r2SCAN+rVV10 gives amorphous zirconium titanium aluminum hafnium oxide (Zr$_{0.71}$Ti$_{0.14}$Al$_{0.09}$Hf$_{0.06}$O$_{1.955}$) (remark: a learned potential made the glass; this method failed its lab check; its conductivities tend to be low) a thermal conductivity at room temperature from Allen-Feldman theory of 1.04 W/m-K and a thermal diffusivity D at room temperature of 0.403 mm²/s.